Simulation summary

[DFT-PBE] ZrPbSi2O8 (Pmmm, no. 47), under 7.5 GPa pressure: volume = 10.7 Å³/atom